First-principles data

[r²SCAN] trigonal Ti3Al3Si2C4 (P-3m1, No. 164), neutral Al on the Si site (Al_Si), calculated in a cell of 48 atoms (remark: doubtful: the cells may differ in a second way, such as a distortion that only some of them made, so their differences needn't come from the stated change): electronic DOS in a window of about ±0.4 eV centered on the Fermi energy = 0.251 states/eV per atom
[SOGGA] trigonal HfZrSn (P31m, No. 157), Nb dopant on a Hf site (Nb_Hf), 1 out of 9: energy of substitution = 0.4 eV
[LDA] ε-Ni3N, Al dopant on a Ni site (Al_Ni), 1 out of 18 (remark: doubtful: it includes the strain energy of another functional's geometry): energy of substitution = -0.9 eV
[rev-vdW-DF2] orthorhombic Sr3As2(010) surface (Immm, No. 71), slab thickness = 11.9 Å: computed bandgap = 0.2 eV